Computed values

1. am-SiO2 with a surface OH concentration of 4.1 per nm², C atom (in C6H16NSi; bonded to 3 H and C; one of 2 alike) of the adsorbed product of the step O-H* + SiMe3(NEt2) → O-SiMe2(NEt2)* + CH4, coverage 0.69 per nm²: HSE06 ΔSCF on r2SCAN+rVV10 geometries (remark: not checked against measurements; one small patch, and a learned potential made the glass; the surface is metastable, as it has a lower form; the product may have lower forms) core-level C 1s binding-energy shift (relative to C bonded to 3 H and C in gaseous SiMe3(NEt2)) -0.16 eV